Cl4 Cu1 Fe1, 2D sheet by DFT-PBE -> density of electronic states g(E) within roughly 0.2 eV on either side of the Fermi level 0.578 states/eV per atom, spin polarisation near the Fermi level -97.40 %, highest spin magnetic moment among all atomic sites 3.800 μB
Au8 S1 (space group Immm, No. 71), initial space group: Immm by r2SCAN+D3(BJ) -> density of electronic states g(E) within roughly 0.2 eV on either side of the Fermi level 0.290 states/eV per atom
fluorite-type lutetium dihydride, -3% (001) biaxial strain by WC -> density of electronic states g(E) within roughly 0.2 eV on either side of the Fermi level 0.188 states/eV per atom, mean Fermi velocity ⟨v_F⟩ 7.294 10⁵ m/s, elastic strain energy 9.385 meV per atom, mean in-plane stress (negative in compression) -5.182 GPa
Al1 Ru2 W1 (space group Fm-3m, No. 225) by DFT-PBE -> density of electronic states g(E) within roughly 0.2 eV on either side of the Fermi level 1.022 states/eV per atom, mean Fermi velocity ⟨v_F⟩ 2.467 10⁵ m/s
ZrW2HfSi4 (space group Pmm2), at 4 GPa by LAK -> density of electronic states g(E) within roughly 0.2 eV on either side of the Fermi level 0.341 states/eV per atom
Heusler MoCo2Si by AM05 -> density of electronic states g(E) within roughly 0.2 eV on either side of the Fermi level 1.699 states/eV per atom, mean Fermi velocity ⟨v_F⟩ 1.771 10⁵ m/s, spin polarisation near the Fermi level -39.01 %, highest spin magnetic moment among all atomic sites 0.655 μB
Al2 Bi2 Li3 (space group C2/m, No. 12), +1% (010) biaxial strain by DFT-PBEsol -> density of electronic states g(E) within roughly 0.2 eV on either side of the Fermi level 0.231 states/eV per atom, elastic strain energy 1.119 meV per atom, mean in-plane stress (negative in compression) 0.842 GPa
Mo1 S3 Se1 Ta1 (space group P3m1, No. 156) by vdW-DF-C09 -> density of electronic states g(E) within roughly 0.2 eV on either side of the Fermi level 0.413 states/eV per atom
gallium antimonide (GaSb), 2D sheet by PBE+D3(BJ) (remark: doubtful) -> density of electronic states g(E) within roughly 0.2 eV on either side of the Fermi level 0.187 states/eV per atom
Ge3C2 (space group Cm), +0.75% biaxial strain in the (001) plane by DFT-PBE -> density of electronic states g(E) within roughly 0.2 eV on either side of the Fermi level 0.231 states/eV per atom, elastic strain energy 0.528 meV per atom, mean in-plane stress (negative in compression) 1.090 GPa
Pt2 Y1 (space group Fd-3m, No. 227) by DFT-r2SCAN -> density of electronic states g(E) within roughly 0.2 eV on either side of the Fermi level 0.520 states/eV per atom, polycrystalline shear modulus in the Voigt-Reuss-Hill approximation 80.29 GPa, polycrystalline Young's modulus (Hill) 209.5 GPa, elastic tensor component C11 260.2 GPa, elastic tensor component C12 138.0 GPa, elastic tensor component C44 96.35 GPa
Ir2 Ru1 Si6 (space group I4/mmm, No. 139) by rSCAN -> density of electronic states g(E) within roughly 0.2 eV on either side of the Fermi level 0.414 states/eV per atom
As1 B1 In1 Sb1 (space group Pmm2, No. 25) by AM05 -> density of electronic states g(E) within roughly 0.2 eV on either side of the Fermi level 0.461 states/eV per atom, mean Fermi velocity ⟨v_F⟩ 6.820 10⁵ m/s
manganese (Mn) (space group Fm-3m, No. 225) by DFT-PBE (remark: doubtful) -> density of electronic states g(E) within roughly 0.2 eV on either side of the Fermi level 1.518 states/eV per atom, mean Fermi velocity ⟨v_F⟩ 3.945 10⁵ m/s, polycrystalline shear modulus in the Voigt-Reuss-Hill approximation 130.2 GPa, polycrystalline Young's modulus (Hill) 338.6 GPa, elastic tensor component C11 394.5 GPa, elastic tensor component C12 225.6 GPa [measured: Mn (I-43m): shear modulus 80 GPa, Young's modulus 191 GPa (293 K, annealed)]
Sb1 Sc1 Se1 Te2 (space group R3m, No. 160), at the lattice parameters of SbGaSeTe2 by PBE+D3(BJ) (remark: doubtful) -> density of electronic states g(E) within roughly 0.2 eV on either side of the Fermi level 0.031 states/eV per atom
Co1 Ti1 (space group Pm-3m, No. 221), +0.75% (001) biaxial strain by DFT (LDA) -> density of electronic states g(E) within roughly 0.2 eV on either side of the Fermi level 1.385 states/eV per atom, mean Fermi velocity ⟨v_F⟩ 3.116 10⁵ m/s, highest spin magnetic moment among all atomic sites 0.000 μB
Mn1 Ni1 P1 (space group P-62m, No. 189) by DFT-PBEsol -> density of electronic states g(E) within roughly 0.2 eV on either side of the Fermi level 0.597 states/eV per atom, spin polarisation near the Fermi level -62.32 %, highest spin magnetic moment among all atomic sites 2.168 μB
FeAs (space group P63/mmc) by DFT-PBEsol (remark: not the ground state) -> density of electronic states g(E) within roughly 0.2 eV on either side of the Fermi level 0.973 states/eV per atom, mean Fermi velocity ⟨v_F⟩ 3.022 10⁵ m/s, spin polarisation near the Fermi level -36.81 %, highest spin magnetic moment among all atomic sites 1.105 μB [measured: FeAs (MnP type, Pnma): ordered moment 0.51 μB (for Fe, double helix)]
MnNi2Zn (space group Pmmm) by optB88-vdW (remark: doubtful: it relaxed to a cell whose proportions differ from the given one's by over 8%) -> density of electronic states g(E) within roughly 0.2 eV on either side of the Fermi level 0.512 states/eV per atom, mean Fermi velocity ⟨v_F⟩ 4.028 10⁵ m/s, spin polarisation near the Fermi level -16.92 %, highest spin magnetic moment among all atomic sites 3.320 μB
O4 Ti1 W1 (space group Cmmm, No. 65), +1.2% axial strain in the [001] direction by DFT-PBE -> density of electronic states g(E) within roughly 0.2 eV on either side of the Fermi level 0.652 states/eV per atom, elastic strain energy 1.319 meV per atom, σ_uniaxial (tensile > 0) 3.240 GPa
Co1 Ir1 Ru1 Ta1 (space group Pmmm, No. 47), uniaxially strained by +1.6% along [100], zero transverse strain by DFT (LDA) -> density of electronic states g(E) within roughly 0.2 eV on either side of the Fermi level 0.838 states/eV per atom, mean Fermi velocity ⟨v_F⟩ 4.060 10⁵ m/s, elastic strain energy 4.628 meV per atom, σ_uniaxial (tensile > 0) 7.015 GPa
Cd1 Cu1 Se2 (space group R3m, No. 160) by r2SCAN+rVV10 -> density of electronic states g(E) within roughly 0.2 eV on either side of the Fermi level 0.566 states/eV per atom, mean Fermi velocity ⟨v_F⟩ 4.058 10⁵ m/s
A15 Nb3Sb by optB88-vdW -> density of electronic states g(E) within roughly 0.2 eV on either side of the Fermi level 0.643 states/eV per atom
Al2 As1 B2 N3 (space group R3m, No. 160), pressure: 1 GPa by DFT (LDA) -> density of electronic states g(E) within roughly 0.2 eV on either side of the Fermi level 0.098 states/eV per atom